{"compound": "heavily doped Ge (Fd-3m) with B substituting for 0.781% of the host atoms (3.4×10²⁰ cm⁻³)", "system": "periodic charge-neutral doping, pristine r2SCAN lattice constants", "method": "r2SCAN meta-GGA", "mean linear eigenstrain of the cell [%]": -0.250, "Δa/a per unit doping concentration [Å³]": -7.32}
{"compound": "InAs (F-43m) with Tl on 6.25% of the In sites (1.1×10²¹ cm⁻³)", "system": "periodic array of neutral dopants, at the undoped r2SCAN+rVV10 lattice", "method": "r2SCAN meta-GGA", "remark": "not checked against measurements", "mean linear eigenstrain of the cell [%]": 0.147, "Δa/a per unit doping concentration [Å³]": 1.32, "computed lattice-strain contribution to the doping-induced band gap change [eV]": -0.024}
{"compound": "SnO2:Mo (P42/mnm, 6.25% of the Sn sublattice, [Mo] = 1.7×10²¹ cm⁻³)", "system": "periodic charge-neutral doping, pristine r2SCAN lattice constants", "method": "r2SCAN meta-GGA", "remark": "not checked against measurements", "mean linear eigenstrain of the cell [%]": -0.078, "fractional change in the c lattice constant if the supercell were relaxed [%]": 0.040, "fractional change in lattice spacing normal to c if the supercell were relaxed [%]": -0.137, "Δa/a per unit doping concentration [Å³]": -0.45, "computed lattice-strain contribution to the doping-induced band gap change [eV]": 0.022}
{"compound": "hexagonal GaN (P63mc) with Be substituting for 2.78% of the Ga atoms (1.2×10²¹ cm⁻³)", "system": "periodic charge-neutral doping, pristine r2SCAN lattice constants", "method": "r2SCAN meta-GGA", "remark": "not checked against measurements", "mean linear eigenstrain of the cell [%]": -0.288, "fractional change in the c lattice constant if the supercell were relaxed [%]": -0.244, "fractional change in lattice spacing normal to c if the supercell were relaxed [%]": -0.309, "Δa/a per unit doping concentration [Å³]": -2.36, "computed lattice-strain contribution to the doping-induced band gap change [eV]": 0.056}
{"compound": "hexagonal 2H-MoS2 (P63/mmc) with S sites 2.08% occupied by As (7.7×10²⁰ dopants/cm³)", "system": "regular array of neutral impurities in a bulk layered crystal clamped at its undoped r2SCAN+rVV10 lattice", "method": "r2SCAN+rVV10", "remark": "not checked against measurements", "mean linear eigenstrain of the cell [%]": -0.093, "fractional change in the c lattice constant if the supercell were relaxed [%]": -0.757, "fractional change in lattice spacing normal to c if the supercell were relaxed [%]": 0.239, "Δa/a per unit doping concentration [Å³]": -1.21, "computed lattice-strain contribution to the doping-induced band gap change [eV]": -0.045}
{"compound": "Ge-doped GaN (P63mc, 2.08% of N sites substituted, 9.2×10²⁰ cm⁻³)", "system": "periodic charge-neutral doping, pristine r2SCAN lattice constants", "method": "r2SCAN meta-GGA", "remark": "not checked against measurements", "mean linear eigenstrain of the cell [%]": 0.543, "fractional change in the c lattice constant if the supercell were relaxed [%]": 0.718, "fractional change in lattice spacing normal to c if the supercell were relaxed [%]": 0.456, "Δa/a per unit doping concentration [Å³]": 5.94, "computed lattice-strain contribution to the doping-induced band gap change [eV]": -0.118}
{"compound": "hexagonal ZnO (P63mc) with In substituting for 6.25% of the Zn atoms (2.6×10²¹ cm⁻³)", "system": "periodic charge-neutral doping, pristine r2SCAN lattice constants", "method": "r2SCAN meta-GGA", "remark": "not checked against measurements", "mean linear eigenstrain of the cell [%]": 0.880, "fractional change in the c lattice constant if the supercell were relaxed [%]": 0.964, "fractional change in lattice spacing normal to c if the supercell were relaxed [%]": 0.838, "Δa/a per unit doping concentration [Å³]": 3.33, "computed lattice-strain contribution to the doping-induced band gap change [eV]": -0.041}
{"compound": "heavily doped Ge (Fd-3m) with Si substituting for 0.781% of the host atoms (3.4×10²⁰ cm⁻³)", "system": "periodic charge-neutral doping, pristine r2SCAN lattice constants", "method": "r2SCAN meta-GGA", "mean linear eigenstrain of the cell [%]": -0.037, "Δa/a per unit doping concentration [Å³]": -1.07}
{"compound": "heavily doped Si (Fd-3m) with Pb substituting for 1.56% of the host atoms (7.7×10²⁰ cm⁻³)", "system": "periodic charge-neutral doping, pristine r2SCAN lattice constants", "method": "r2SCAN meta-GGA", "mean linear eigenstrain of the cell [%]": 0.382, "Δa/a per unit doping concentration [Å³]": 4.93}
{"compound": "Si (Fd-3m) with Sb on 0.463% of the Si sites (2.3×10²⁰ cm⁻³)", "system": "periodic array of neutral dopants, at the undoped r2SCAN lattice", "method": "r2SCAN meta-GGA", "mean linear eigenstrain of the cell [%]": 0.071, "Δa/a per unit doping concentration [Å³]": 3.11}
{"compound": "Si (Fd-3m) with Sb on 3.12% of the Si sites (1.5×10²¹ cm⁻³)", "system": "periodic array of neutral dopants, at the undoped r2SCAN lattice", "method": "r2SCAN meta-GGA", "mean linear eigenstrain of the cell [%]": 0.501, "Δa/a per unit doping concentration [Å³]": 3.23}
{"compound": "P-substituted 3C-SiC (F-43m) at a doping level of 3.0×10²¹ atoms/cm³ (6.25% of C lattice positions)", "system": "periodic charge-neutral doping, pristine r2SCAN lattice constants", "method": "r2SCAN meta-GGA", "remark": "not checked against measurements", "mean linear eigenstrain of the cell [%]": 1.190, "Δa/a per unit doping concentration [Å³]": 3.94, "computed lattice-strain contribution to the doping-induced band gap change [eV]": 0.023}